Calculated properties

With r²SCAN, we obtain for YMnGa4 (Pmma) a formation enthalpy of -0.39 eV atom⁻¹.

With r²SCAN, we obtain for AlHf4P (P4/mcc) a formation enthalpy of -0.71 eV atom⁻¹.

With r2SCAN+rVV10, we obtain for BiSn2Mg2 (P21/m) a formation enthalpy of -0.05 eV atom⁻¹.

Calculations on ScLaO2S (P4mm) with r²SCAN yield a formation enthalpy of -3.40 eV atom⁻¹.